Computed values

- Ga$_{3}$PAsSb in P3m1, P$_{Ga}$ (q = 0) center (next to 3 As and 1 P), 36-atom cell, from the pure elements: MACE-MPA-0 (machine-learned potential) defect formation energy 1.95 eV
- Ag$_{3}$Al$_{5}$ in P2/m, Va$_{Al}$ (q = 0) center (next to 4 Ag and 8 Al), 32-atom cell, Ag-rich: SCAN+rVV10 (remark: doubtful: it includes the strain energy of another functional's geometry) defect formation energy 0.78 eV